Task: estimate the r²SCAN result for the (11-26) surface of Bi3O3S (R-3, rhombohedral).
Answer: electron work function 3.27 eV

Q: What does r²SCAN give for the (111) surface of Hf2GaSb3 (P-4m2)?
A: The electron work function is 4.44 eV.

Task: estimate the r²SCAN result for the (011) surface of ZrTi2Ni (Cmcm, orthorhombic) (NM calculation).
Answer: electron work function 3.90 eV

Task: estimate the r²SCAN result for the (010) surface of FeSi3 (P21/m, monoclinic) (NM calculation).
Answer: electron work function 4.84 eV

Q: What does r²SCAN give for the (221) surface of PaPb3 (Pm-3m, cubic)?
A: The electron work function is 3.81 eV.

Task: estimate the r²SCAN result for the (201) surface of Sc4GeTe3 (Cmmm, orthorhombic).
Answer: electron work function 3.53 eV

Q: What does r²SCAN give for the (2-1-13) surface of LiPd6In8 (R-3, rhombohedral)?
A: The electron work function is 4.14 eV.

Q: What does r²SCAN+rVV10 give for the (114) surface of RbTl2Sn2 (I4/mmm, tetragonal)?
A: The electron work function is 3.63 eV.

Q: What does r²SCAN give for the (10-16) surface of YHf3N4 (P63/mmc, hexagonal)?
A: The electron work function is 3.13 eV.

Task: estimate the r²SCAN+rVV10 result for the (101) surface of Ba2Ag2Sn (C2/c, monoclinic).
Answer: electron work function 2.71 eV

Task: estimate the r²SCAN result for the (10-12) surface of AlB2-type MgB2 (P6/mmm, hexagonal).
Answer: electron work function 3.52 eV

Q: What does r²SCAN give for the (101) surface of RhPdSn (Pnma)?
A: The electron work function is 4.63 eV.